When CaFe2Al10 in Cmcm, No. 63 is calculated with r2SCAN, the Bader partial charge averaged over Ca sites is 1.29 e, the Bader partial charge averaged over Fe sites is -3.20 e and the Bader partial charge averaged over Al sites is 0.51 e.

When Ti4AuC3 in P63/mmc, No. 194 is calculated with r2SCAN, the Im ε_inter at ħω = 0.5 eV is 46, the Im ε_inter at ħω = 0.75 eV is 53, the Im ε_inter at ħω = 1 eV is 52, the Im ε_inter at ħω = 1.25 eV is 32, the Im ε_inter at ħω = 1.5 eV is 24 and the Im ε_inter at ħω = 2 eV is 18.